First-principles data

Q: What does ωB97X-D3(BJ) give for the gas-phase oxidative addition of HBr to Ni(CO)3 to form NiHBr(CO)3?
A: The internuclear distance R(Br-H) of the ruptured bond in the reaction product is 3.79 angstrom, the MBO(Br···H) for the cleaved bond in the product is 0.06, the Ni-Br distance in the product (new bond) is 2.35 angstrom, the MBO(Ni–Br) for the new bond in the product is 0.82, the Ni-H distance in the product (new bond) is 1.44 angstrom and the MBO(Ni–H) for the new bond in the product is 0.80.

Task: estimate the ωB97X-D3(BJ) result for the gas-phase oxidative addition of HBr to Pt(CH3)2(CO)2 to form PtH(CH3)2Br(CO)2 (remark: the path may end in a higher isomer of the product).
Answer: internuclear distance R(Br-H) of the ruptured bond in the reaction product 4.11 angstrom, MBO(Br···H) for the cleaved bond in the product 0.13, Pt-Br distance in the product (new bond) 2.55 angstrom, MBO(Pt–Br) for the new bond in the product 0.60, Pt-H distance in the product (new bond) 1.56 angstrom and MBO(Pt–H) for the new bond in the product 0.80